Computed values

compound  space group  method  calculated direct gap E$_{g}$,dir [eV]
HLuO2  Pmn21  PBE0@PBE  7.254